DFT results

r2SCAN ΔSCF on r2SCAN+rVV10 geometries predicts that a surface O atom (bonded to 2 La, and to Ta of the adsorbate; 0.2 Å above the adsorbate-free surface's top heavy atom) beside the adsorbed product of the step O-H* + TaCl5 → O-TaCl4* + HCl on hydroxylated hexagonal La2O3(0001) (10.0 OH/nm²) (surface coverage 0.83 nm⁻²) (remark: its lab check passed, but had no case like this; one of several forms of this termination; the surface is metastable, as it has a lower form; the substrate's O line converged slowly; the product may have lower forms) has an initial-state part of the O 1s shift (relative to the substrate's own line) of 3.21 eV.